Computed values

formula & space group & functional & Ga-site V$_{zz}$ [×10²¹ V/m²] & Al-site V$_{zz}$ [×10²¹ V/m²] & electric field gradient asymmetry η at the aluminum nucleus & magnitude of the Al quadrupole coupling constant [MHz] & highest zero-field quadrupole resonance frequency of the Al nuclei [MHz] & N-site V$_{zz}$ [×10²¹ V/m²] \\
\hline
Al$_3$GaN$_4$ & #215 & r2SCAN & 0.00 & -0.42 & 0.00 & 1.48 & 0.445 & 1.81 \\